Q: What does HSE06 give for a cadmium atom occupying an aluminum lattice site (site 2 of 2) in InGaAl2P4 [I-4] (sublattice concentration 1/10)?
A: The computed largest spacing between adjacent energy levels near the Fermi level is 2.204 eV and the computed energy gap between occupied and unoccupied states is 0.000 eV.

Task: estimate the HSE06 result for Cs2AgCl7 [C2/m].
Answer: computed energy gap between occupied and unoccupied states 1.752 eV

Q: What does HSE06 give for the (110) surface of half-Heusler TiIrAs [F-43m] (4.2 Å film)?
A: The ionisation energy is 4.3 eV.

Task: estimate the HSE06 result for the (110) surface plane of Rb2TeO2F4 [C2/m] (t_film = 15.6 Å).
Answer: computed direct band gap 5.215 eV